{"formula": "elementary step CH3CH* + O* → CH3C* + OH* on Mo(111)", "xc": "optB88-vdW//rev-vdW-DF2", "remark": "not checked against measurements", "reaction energy (each species adsorbed separately) [eV]": 0.08}